First-principles data

Task: estimate the the study of adsorption in HSE06+D4 (starting from r²SCAN's structures) result for the (10-1) surface of AgVMoTeO8 (space group P-1).
Answer: adsorption energy of H2O by HSE06+D4 -0.71 eV, adsorption energy of NH3 by HSE06+D4 -1.08 eV and adsorption energy of H2O less that of NH3 by HSE06+D4 0.37 eV

Q: What does r2SCAN give for RbAgCuTaS4 (space group Ama2)?
A: The formation energy is -1.0 eV/atom.